DFT results

| formula | space group | method | result |
|---|---|---|---|
| hexagonal MgV6Ge6 | P6/mmm | r2SCAN | states at the Fermi level per eV per atom of its element (V 3d) 0.74; states at the Fermi level per eV per atom of its element (Ge 4s) 0.010; states at the Fermi level per eV per atom of its element (Ge 4p) 0.099 |
| trigonal V4Au2CN | P-3m1 | r2SCAN | states at the Fermi level per eV per atom of its element (V 3d) 0.92; states at the Fermi level per eV per atom of its element (Au 5d) 0.20; states at the Fermi level per eV per atom of its element (C 2p) 0.048; states at the Fermi level per eV per atom of its element (N 2p) 0.083 |
| Zr2TiNi3PdAs4 | Pm | r2SCAN | states at the Fermi level per eV per atom of its element (Zr 4d) 0.28; states at the Fermi level per eV per atom of its element (Ti 3d) 0.60; states at the Fermi level per eV per atom of its element (Ni 3d) 0.21; states at the Fermi level per eV per atom of its element (Pd 4d) 0.085; states at the Fermi level per eV per atom of its element (As 4s) 0.007; states at the Fermi level per eV per atom of its element (As 4p) 0.075 |
| ScNi6Sn6 | P6/mmm | r2SCAN | states at the Fermi level per eV per atom of its element (Sc 3d) 0.82; states at the Fermi level per eV per atom of its element (Ni 3d) 0.49; states at the Fermi level per eV per atom of its element (Sn 5s) 0.027; states at the Fermi level per eV per atom of its element (Sn 5p) 0.21 |
| tetragonal HfSbAs | P4/nmm | r2SCAN | states at the Fermi level per eV per atom of its element (Hf 5d) 0.53; states at the Fermi level per eV per atom of its element (Sb 5s) 0.020; states at the Fermi level per eV per atom of its element (Sb 5p) 0.36; states at the Fermi level per eV per atom of its element (As 4s) 0.064; states at the Fermi level per eV per atom of its element (As 4p) 0.24 |
| monoclinic Sr3Pd4Zn2 | C2/m | r2SCAN | states at the Fermi level per eV per atom of its element (Sr 4d) 0.36; states at the Fermi level per eV per atom of its element (Pd 4d) 0.13; states at the Fermi level per eV per atom of its element (Zn 3d) 0.006 |
| monoclinic Ba2Mn5Ge4 | C2/m | r2SCAN | states at the Fermi level per eV per atom of its element (Ba 5d) 0.19; states at the Fermi level per eV per atom of its element (Mn 3d) 0.38; states at the Fermi level per eV per atom of its element (Ge 4s) 0.013; states at the Fermi level per eV per atom of its element (Ge 4p) 0.33 |
| tetragonal CaMg8Rh4 | I4/mmm | r2SCAN | states at the Fermi level per eV per atom of its element (Ca 3d) 0.36; states at the Fermi level per eV per atom of its element (Rh 4d) 0.38 |